| Compound | Space group | System | Functional | Remark | Result |
|---|---|---|---|---|---|
| Co2PtNi | I4/mmm | (100) facet, 3.6 Å film | r2SCAN+rVV10 | - | theoretical band gap 0.00 eV |
| V2SnPt2Se10 | Cm | - | rVV10 | - | volume 22.8 Å³ per atom |
| NiAuSn4 | P4/mmm | - | DFT (LDA) | - | density of states within about 0.4 eV of the Fermi level 0.437 states/eV per atom |
| MgPtIn | F-43m | - | SevenNet-l3i5 (machine-learned potential) | - | shear modulus (Hill average) 13.27 GPa; Young's modulus (Hill average) 37.72 GPa; elastic constant C11 98.15 GPa; elastic constant C12 70.13 GPa; elastic constant C44 12.80 GPa; Poisson's ratio (Hill average) 0.421 |
| Cr2Pt6B | - | slab model of the (111) surface, about 14 Å thick (on the ordered crystal's own axes), with Mo for the outermost Cr | DFT-PBEsol | - | mean distance to the nearest neighbour 2.234 Å; height between the outermost atoms 11.80 Å; distance from a replaced site to the nearest atom of the rest of the film 2.710 Å |
| La2CoSi | R3m | - | DFT-PBEsol | without LO-TO splitting | highest zone-center phonon frequency 345 cm⁻¹ |
| Fe4Al3Si | P4/mmm | germanium incorporated on the aluminum sublattice (Ge_Al) (14-fold site), 1 in 12 | DFT-PBEsol | - | density of states within about 0.4 eV of the Fermi level 0.952 states/eV per atom; spin polarisation near the Fermi level -34.97 %; net spin moment of the cell 5.478 μB; largest spin moment on one atom 0.677 μB |
| HfZr5C4 | C2/m | (100) surface, 6.9 Å film | DFT-r2SCAN | - | mean distance to the nearest neighbour 2.254 Å; distance between the film's outermost nuclei 4.646 Å; shortest distance between two atoms 2.214 Å |
| hexagonal GeSb4Te7 | P-3m1 | Cu substituting for Sb (site 1 of 2), 8.33% Cu | r2SCAN+rVV10 | - | lattice constant a 4.225 Å; lattice constant c 24.20 Å; mean distance from the doped site to its 6 nearest neighbours 3.244 Å; change in volume per atom -1.532 % |
| Ni2CuAl | I-4m2 | - | AM05 | - | density of states within about 0.4 eV of the Fermi level 0.728 states/eV per atom |
| AlB2-type MgB2 | P6/mmm | copper incorporated on the magnesium sublattice (Cu_Mg), 12.5% Cu | DFT-PBEsol | - | density of states within about 0.4 eV of the Fermi level 0.226 states/eV per atom |
| LiAg3Pb4Te4F4 | I-42m | - | DFT-HSE06 | - | volume 22.6 Å³ per atom |
| ordered Sr0.5Ca1.5Zn | P4mm | (110) facet, 5.3 Å film | DFT-r2SCAN | - | work function 2.75 eV |
| ordered Hg0.4Zn0.6S | Cm | - | DFT-r2SCAN | - | volume 22.0 Å³ per atom |
| In3GaSe2S2 | Pm | sheet, 2 layers | SevenNet-0+D3(BJ) (machine-learned potential) | - | cleavage energy 0.29 J/m² |
| MnCoGe | P31m | neutral vacant germanium site (Va_Ge) (next to 3 Co and 6 Mn), 27-atom cell, from the pure elements | DFT-r2SCAN | doubtful: it relaxed to a cell whose proportions differ from the given one's by over 8% | formation energy 1.45 eV |
| NaLuSe2 | R-3m | (11-20) facet, 10.0 Å film | MACE-MPA-0 (machine-learned potential) | - | surface energy 0.69 J/m² |
| BaMgS2 | Pnma | - | DFT-PBEsol | - | formation energy -1.80 eV per atom |
| InAl2AsSb2 | Imm2 | (010) facet, 12.9 Å film | DFT-r2SCAN | - | electron affinity 4.14 eV |
| TiIrGe | P-6m2 | (11-20) facet, 6.4 Å film | DFT-PBEsol | - | work function 4.52 eV |
| Si5GeC4 | Imm2 | - | MS2 | - | density of states within about 0.4 eV of the Fermi level 0.082 states/eV per atom |
| Al7PAs6 | R3m | neutral As vacancy (site 6 of 6), 42-atom cell | DFT-r2SCAN | - | net spin moment of the cell 1 μB; largest spin moment on one atom 0.086 μB |
| La3Si2N3O4 | I-4m2 | neutral hydrogen interstitial defect (H_i), 48-atom cell, from the pure elements | r2SCAN+D3(BJ)-ATM | doubtful: the cell isn't fully relaxed | formation energy 1.60 eV |
| AuAl8 | I4/mmm | (001) facet, 8.0 Å film | DFT-HSE06 | - | work function 4.48 eV |